Computed values

Crystal; Symmetry; Functional; Volume per atom [Å3/atom]
Cd2ZnC10N4O8H14Cl4; P-1; r2SCAN+rVV10; 11.8